Calculated properties

With PBEsol, we obtain for Ni6InAs in P4/mmm, no. 123 ((100) biaxial strain, ε = +1.2%) an energy relative to the unstrained cell of 2.027 meV/atom and a mean in-plane stress, positive in tension of 2.465 GPa.